First-principles data

Compound  Case  Functional  Remark  Result
gaseous TaF5(AsH3)  name: (arsine)pentafluorotantalum  binary-encounter-Bethe (BEB) theory on G0W0 levels//ωB97X-D3(BJ)  not checked against measurements  total electron ionization (EI) cross-section maximum 14.0 Å²; electron energy E_max at peak ionization cross section 100 eV
gaseous SbH2(iPr)  name: dihydrido(isopropyl)antimony  binary-encounter-Bethe (BEB) theory on Hartree-Fock orbitals with an ωB97M-V threshold  this method missed its lab check  total electron ionization (EI) cross-section maximum 13.6 Å²
gaseous tBuSH  name: tert-butanethiol  binary-encounter-Bethe (BEB) theory on G0W0 levels//ωB97X-D3(BJ)  this method missed its lab check  total electron ionization (EI) cross-section maximum 16.0 Å²
gaseous PbO2  name: lead dioxide  binary-encounter-Bethe (BEB) theory on Hartree-Fock orbitals with an ωB97M-V threshold  this method missed its lab check; too low, as an outer core shell is left out  total electron ionization (EI) cross-section maximum 6.72 Å²
gaseous GeF4(SMe2)  name: (dimethyl sulfide)tetrafluorogermanium  binary-encounter-Bethe (BEB) theory on Hartree-Fock orbitals with an ωB97M-V threshold  this method missed its lab check  total electron ionization (EI) cross-section maximum 14.0 Å²
gaseous GeH3(NH2)  name: aminogermane  binary-encounter-Bethe (BEB) theory on Hartree-Fock orbitals with an ωB97M-V threshold  this method missed its lab check  total electron ionization (EI) cross-section maximum 7.13 Å²
gaseous AlF3(NHMe2)  name: (dimethylamine)trifluoroaluminium  binary-encounter-Bethe (BEB) theory on Hartree-Fock orbitals with an ωB97M-V threshold  this method missed its lab check  total electron ionization (EI) cross-section maximum 11.7 Å²
gaseous Ir(SiH3)(CO)4  name: tetracarbonyl(silyl)iridium  binary-encounter-Bethe (BEB) theory on G0W0 levels//ωB97X-D3(BJ)  not checked against measurements  total electron ionization (EI) cross-section maximum 22.0 Å²; electron energy E_max at peak ionization cross section 82 eV
gaseous PO  name: phosphorus monoxide  binary-encounter-Bethe (BEB) theory on Hartree-Fock orbitals with an ωB97M-V threshold  this method missed its lab check  total electron ionization (EI) cross-section maximum 4.50 Å²
gaseous MgCpCl  name: chloro(cyclopentadienyl)magnesium  binary-encounter-Bethe (BEB) theory on Hartree-Fock orbitals with an ωB97M-V threshold  this method missed its lab check  total electron ionization (EI) cross-section maximum 16.0 Å²
gaseous BH(NMe2)  name: (dimethylamido)hydridoboron  binary-encounter-Bethe (BEB) theory on Hartree-Fock orbitals with an ωB97M-V threshold  this method missed its lab check  total electron ionization (EI) cross-section maximum 9.90 Å²
gaseous SbH2(NiPr2)  name: (diisopropylamido)dihydridoantimony  binary-encounter-Bethe (BEB) theory on G0W0 levels//ωB97X-D3(BJ)  this method missed its lab check  total electron ionization (EI) cross-section maximum 25.9 Å²
gaseous Ir(EtCp)(CO)  name: carbonyl(ethylcyclopentadienyl)iridium  binary-encounter-Bethe (BEB) theory on G0W0 levels//ωB97X-D3(BJ)  not checked against measurements; a ground state's spin is unsure  total electron ionization (EI) cross-section maximum 28.2 Å²; electron energy E_max at peak ionization cross section 73 eV
gaseous SiH2Me2  name: dimethylsilane  binary-encounter-Bethe (BEB) theory on Hartree-Fock orbitals with an ωB97M-V threshold  this method missed its lab check  total electron ionization (EI) cross-section maximum 9.81 Å²
gaseous ZnMe(OtBu)  name: (tert-butoxo)(methyl)zinc  binary-encounter-Bethe (BEB) theory on Hartree-Fock orbitals with an ωB97M-V threshold  this method missed its lab check  total electron ionization (EI) cross-section maximum 17.7 Å²
gaseous Al(vinyl)3  name: trivinylaluminium  binary-encounter-Bethe (BEB) theory on G0W0 levels//ωB97X-D3(BJ)  this method missed its lab check  total electron ionization (EI) cross-section maximum 19.1 Å²
gaseous MoF5(OH)  name: pentafluoro(hydroxo)molybdenum  binary-encounter-Bethe (BEB) theory on G0W0 levels//ωB97X-D3(BJ)  not checked against measurements  total electron ionization (EI) cross-section maximum 11.8 Å²; electron energy E_max at peak ionization cross section 114 eV
gaseous VCl3(NiPr2)  name: trichloro(diisopropylamido)vanadium  binary-encounter-Bethe (BEB) theory on Hartree-Fock orbitals with an ωB97M-V threshold  not checked against measurements; its ionization threshold is unsure  total electron ionization (EI) cross-section maximum 28.5 Å²; electron energy E_max at peak ionization cross section 76 eV
gaseous FeBr(CO)4  name: bromotetracarbonyliron  binary-encounter-Bethe (BEB) theory on G0W0 levels//ωB97X-D3(BJ)  not checked against measurements  total electron ionization (EI) cross-section maximum 19.3 Å²; electron energy E_max at peak ionization cross section 92 eV
gaseous Ni(vtms)(CO)2  name: dicarbonyl(vinyltrimethylsilane)nickel  binary-encounter-Bethe (BEB) theory on G0W0 levels//ωB97X-D3(BJ)  not checked against measurements  total electron ionization (EI) cross-section maximum 28.2 Å²; electron energy E_max at peak ionization cross section 82 eV
gaseous AsN  name: arsenic mononitride  binary-encounter-Bethe (BEB) theory on Hartree-Fock orbitals with an ωB97M-V threshold  this method missed its lab check  total electron ionization (EI) cross-section maximum 5.50 Å²
gaseous GaH3(PMe3)  name: trihydrido(trimethylphosphine)gallium  binary-encounter-Bethe (BEB) theory on G0W0 levels//ωB97X-D3(BJ)  this method missed its lab check  total electron ionization (EI) cross-section maximum 17.7 Å²
gaseous Zn(allyl)Me  name: (allyl)(methyl)zinc  binary-encounter-Bethe (BEB) theory on G0W0 levels//ωB97X-D3(BJ)  this method missed its lab check  total electron ionization (EI) cross-section maximum 14.6 Å²
gaseous BF2I  name: difluoroiodoborane  binary-encounter-Bethe (BEB) theory on Hartree-Fock orbitals with an ωB97M-V threshold  this method missed its lab check  total electron ionization (EI) cross-section maximum 7.77 Å²
gaseous AsHBr2  name: dibromoarsine  binary-encounter-Bethe (BEB) theory on Hartree-Fock orbitals with an ωB97M-V threshold  this method missed its lab check  total electron ionization (EI) cross-section maximum 12.0 Å²
gaseous AlCpCl2  name: dichloro(cyclopentadienyl)aluminium  binary-encounter-Bethe (BEB) theory on Hartree-Fock orbitals with an ωB97M-V threshold  this method missed its lab check  total electron ionization (EI) cross-section maximum 18.8 Å²
gaseous SH(NMe2)  name: (dimethylamido)hydridosulfur  binary-encounter-Bethe (BEB) theory on Hartree-Fock orbitals with an ωB97M-V threshold  this method missed its lab check  total electron ionization (EI) cross-section maximum 11.6 Å²
gaseous Ti(C5Me5)(OMe)  name: methoxo(pentamethylcyclopentadienyl)titanium  binary-encounter-Bethe (BEB) theory on G0W0 levels//ωB97X-D3(BJ)  not checked against measurements  total electron ionization (EI) cross-section maximum 37.0 Å²; electron energy E_max at peak ionization cross section 72 eV
gaseous SbOF2  name: difluorooxoantimony  binary-encounter-Bethe (BEB) theory on G0W0 levels//ωB97X-D3(BJ)  this method missed its lab check  total electron ionization (EI) cross-section maximum 7.39 Å²
gaseous SeMeBr  name: bromo(methyl)selenium  binary-encounter-Bethe (BEB) theory on G0W0 levels//ωB97X-D3(BJ)  this method missed its lab check  total electron ionization (EI) cross-section maximum 12.1 Å²
gaseous WO2(OtBu)2  name: bis(tert-butoxo)dioxotungsten  binary-encounter-Bethe (BEB) theory on Hartree-Fock orbitals with an ωB97M-V threshold  not checked against measurements  total electron ionization (EI) cross-section maximum 28.3 Å²; electron energy E_max at peak ionization cross section 86 eV
gaseous Rh(Me-amd)(C2H4)2  name: (N,N'-dimethylacetamidinato)bis(ethylene)rhodium  binary-encounter-Bethe (BEB) theory on G0W0 levels//ωB97X-D3(BJ)  not checked against measurements  total electron ionization (EI) cross-section maximum 36.3 Å²; electron energy E_max at peak ionization cross section 72 eV